{"compound": "pristine GaAs(110)", "system": "C atom (bonded to 3 H and Al; one of 2 alike) of intact adsorbed AlMe2(OiPr), adsorbate coverage of 0.74 per nm²", "method": "r²SCAN ΔSCF on r²SCAN+rVV10 geometries", "remark": "not checked against measurements", "ΔE_B(C 1s) relative to gaseous Me2AlOiPr (reference C bound to 3 H and Al) [eV]": -1.36, "initial-state part of the C 1s shift (relative to C bonded to 3 H and Al in gaseous AlMe2(OiPr)) [eV]": 0.19, "relaxation (final-state) contribution to the C 1s core-level shift relative to C bonded to 3 H and Al in gaseous (CH3)2AlOCH(CH3)2 [eV]": -1.55}
{"compound": "ZrHfO4", "space_group": "Pc, monoclinic", "system": "C–Sr complex (C(O)–Sr(Hf)), polar orthorhombic phase, Hf and Zr in alternate (001) planes, charge +1, spin 1/2, on the O site with 2 Hf and 2 Zr at a mean 2.19 Å, about C1 symmetry, nucleus: O with 1 C at 1.39 Å, 2 Hf at 2.18 to 2.34 Å and 1 Zr at 2.31 Å, 1.39 Å from the atom with the most spin", "method": "HSE06", "remark": "this charge is never the stable one", "¹⁷O principal hyperfine coupling constant (smallest in magnitude) [MHz]": 2.83, "¹⁷O principal hyperfine coupling constant (middle by magnitude) [MHz]": 4.83, "¹⁷O A-tensor eigenvalue of largest magnitude [MHz]": -40.1, "core contribution to the ¹⁷O Fermi contact term [MHz]": 10.4}
{"compound": "amorphous In-Ga-O with In:Ga = 2:1", "system": "O atom (bonded to 3 In and 1 Ga at 1.94 to 2.35 Å), defect-free quenched configuration #7", "method": "r²SCAN with semicore states", "remark": "such values missed their lab check; a learned potential made the glass", "NQCC C_Q for ¹⁷O [MHz]": 3.47}
{"compound": "amorphous In-Ga-O with In:Ga = 1:5", "system": "Ga atom (with a share of the trapped electrons; neighbours O at 1.85, 1.91 and 1.92 Å; nearest metal Ga at 2.42 Å; 1.53 Å from the defect) at an O vacancy (charge 0; the missing O was bonded to 3 Ga; nearest metals Ga at 1.5 Å, Ga at 1.6 Å, Ga at 2.3 Å, In at 3.5 Å and Ga at 3.7 Å)", "method": "HSE06 on r²SCAN geometries", "remark": "such values missed their lab check; a learned potential made the glass", "gallium-71 quadrupolar coupling C_Q [MHz]": 25.5, "quadrupolar asymmetry parameter η_Q": 0.65}
{"compound": "P on Si's site near the interface of SiO2 on the polar faces of 4H-SiC", "system": "0.8 Å into the 4H-SiC from interface 1, the Si face, (0001), of 4H-SiC against SiO2", "method": "HSE06", "remark": "one site in one model; shallow levels aren't counted", "stable charge state q at E_F = E_V (4H-SiC) [e]": 1, "lowest-formation-energy charge state at the 4H-SiC conduction band minimum [e]": -1}
{"compound": "single Au atom adsorbed on Ir(111) at a biaxial strain of −3%", "method": "r²SCAN+rVV10", "nearest-neighbor Ir distance at the saddle point of the minimum-barrier hop [angstrom]": 2.62, "vertical distance above the clean surface's outermost atom at the saddle of the minimum-barrier hop [angstrom]": 2.24, "Bader partial charge at the lowest-barrier hop's transition state [e]": -0.04, "absolute value of the Hirshfeld-projected spin moment on the adatom, easiest-hop TS [μ_B]": 0.00}
{"compound": "(101) face of α-cristobalite (SiO2) bearing 4.9 single silanols (≡Si–OH) per square nanometre", "system": "reaction O-H* + Si(OEt)4 + MeNH2 → O-Si(OEt)3* + EtOH + MeNH2 (first ligand exchange), periodic cell with a 1.63 nm² cross section", "method": "HSE06-D3(BJ)//r²SCAN+rVV10", "remark": "r2SCAN+rVV10 missed its lab check on barriers", "forward barrier from the adsorbed state [eV]": 0.78, "TS energy relative to isolated reactants [eV]": -1.38, "E_a,rev (from adsorbed products) [eV]": 1.12, "overall E_a (max. rise from any state to a later state, incl. desorption) [eV]": 1.61}
{"compound": "amorphous Ga-Zn-O with Ga:Zn = 2:1", "system": "O atom (bonded to 2 Ga and 1 Zn; 1.70 Å from the defect) at interstitial H (charge -1; as a hydroxyl; nearest metals Ga at 2.3 Å, Zn at 2.5 Å, Ga at 2.7 Å, Zn at 2.8 Å and Ga at 2.9 Å)", "method": "r²SCAN", "remark": "such values missed their lab check; a learned potential made the glass; metals trap two of the electrons", "NQCC C_Q for ¹⁷O [MHz]": 4.26, "quadrupolar asymmetry parameter η_Q": 0.47}